* hydroxylated α-cristobalite SiO2(101) (single silanols, 4.9 OH/nm²), band of the Si-O stretch of OH bonded to Si (mixed with the bend of OH bonded to Si; motion of the slab's own bonds; 5 modes per cell) at the reacting site before the step O-H* + InMe3 → O-InMe2* + CH4, 1.6 nm² cell: DFT-PBEsol (remark: not checked against measurements) IR intensity per cell with the field normal to the surface 300 km/mol
* SiHCl3* → SiHCl2* + Cl* elementary reaction on Si-terminated IrSi ((011) facet, axes b < a < c) with an F precoverage of 5.1 per nm², 1.57 nm² cell: rev-vdW-DF2 (remark: the saddle has no imaginary mode on a rigid slab; the saddle is mainly another motion than the bond's breaking) silicon-chlorine distance in the activated complex (bond being broken) 2.22 Å, transition-state net Bader charge of the adsorbate 0.00 e, zero-point energy correction to the forward activation energy 0.01 eV
* an intermediate of the gas-phase ligand exchange Ni(CH2CHCH2)Cp + BCl3 → NiCpCl + BCl2CH2CHCH2, singlet, with both the old and the new bonds: PW6B95-D3(BJ)//ωB97X-D3(BJ) (remark: not checked against measurements) enthalpy at 298 K with respect to the infinitely separated reactants -60.4 kJ mol⁻¹
* Al4Sb3As [P-43m], N on As's site, an ordered alloy, in the growth that favours it most, with chemical potentials relative to the elements of -2.87 eV for N and -0.74 eV for As: r2SCAN+rVV10 with HSE06 band edges (remark: the defect may not keep this charge in a larger cell; not checked against measurements) E_form at the VBM (q = +2) 3.90 eV, E_form at the VBM (q = +1) 3.31 eV, E_form at the VBM (q = -1) 4.40 eV, E_form at the VBM (q = -2) 6.24 eV